Formula  Space group  Case  Method  Result
PtNi₃CuAl₃  P4mm, tetragonal  Ag-for-Pt substitution, 1 out of 4  r2SCAN+rVV10  DOS within ~0.4 eV of EF 0.398 states/eV per atom
BaGeO3  P212121  -  SevenNet-0+D3(BJ) (machine-learned potential)  mean atomic volume 17.3 Å³/atom
SrCu2In5  C2/m  (010) surface, 7.8 Å film  DFT-HSE06  calculated bandgap energy 0.00 eV
Pt₂NiZn (100) surface  I4/mmm, tetragonal  5.8 Å thick film  WC  DOS within ~0.2 eV of EF 1.041 states/eV per atom; spin polarisation near the Fermi level -35.54 %; highest spin moment of any atom 0.614 μ_B